Calculated properties

Calculations on iron gallium selenide (FeGa2Se4) (No. 164) with r2SCAN+rVV10 yield a formation energy per atom of -0.58 eV/atom. Calculations on monoclinic MnBiO3 (No. 15) with r2SCAN+U yield a formation energy per atom of -1.68 eV/atom. Calculations on Pd4AuBi (C2/m) with DFT (LDA) yield a formation energy per atom of -0.18 eV/atom. With DFT-HSE06, we obtain for magnesium zinc oxide (MgZnO2) (No. 156) a formation energy per atom of -2.13 eV/atom.